Crystal	Space group	Method	Bulk modulus B [GPa]
dicesium tin hexaiodide	Fm-3m	revPBE	4
magnesium germanium nitride	P3m1	DFT (PBE)	127